Computed values

Calculations on single-atom F adsorbate on the Cu(111) facet with rev-vdW-DF2 yield a d(F_ads–Cu_surf), shortest of 2.08 Å.